bare (100) face of Cu, one impact of a neutral 25 eV Ar atom, normal incidence, aimed 0.1 Å from the topmost Cu atom, impact parameters 0.10 Å to top-layer Cu and 1.69 Å to Cu lying 1.8 Å below the top, slab temperature 0 K
functional: r2SCAN+rVV10 on r2SCAN geometries
remark: not checked against measurements; one trajectory, not a mean; too near zero to tell its sign
post-impact energy of the relaxed slab and all species leaving it, kinetic energy excluded, with respect to the original slab and the isolated projectile: 0.08 eV

H-passivated 2×1 Si(100) surface with each dimer atom capped by a single H, one impact of a neutral 50 eV Ar atom, incident at 55° from the normal, on a line that passes 1.07 Å from H 1.4 Å above the top and 1.85 Å from Si at the top, slab at 0 K
functional: RPBE on r2SCAN geometries
remark: not checked against measurements; a longer run might end differently; one trajectory, not a mean
post-impact energy of the relaxed slab and all species leaving it, kinetic energy excluded, with respect to the original slab and the isolated projectile: 9.19 eV

bare (110) face of Mo, one impact of a neutral 50 eV Ar atom, impacting along the normal, in-plane distances 0.87 Å from the uppermost Mo and 0.84 Å from an Mo 2.1 Å below the top, at 0 K
functional: RPBE on r2SCAN geometries
remark: not checked against measurements; one trajectory, not a mean
post-impact energy of the relaxed slab and all species leaving it, kinetic energy excluded, with respect to the original slab and the isolated projectile: 2.79 eV

low-quartz SiO$_{2}$(0001) with 9.7 geminal silanols per square nanometre, in which 9.7 OH per square nanometre have been exchanged for F, one impact of a neutral 50 eV Ar atom, normal incidence, impact parameter 1.19 Å to F (1.3 Å above the top) and 1.39 Å to Si (at the top), slab at 0 K
functional: DFT (r2SCAN)
remark: not checked against measurements; one trajectory, not a mean
post-impact energy of the relaxed slab and all species leaving it, kinetic energy excluded, with respect to the original slab and the isolated projectile: 4.03 eV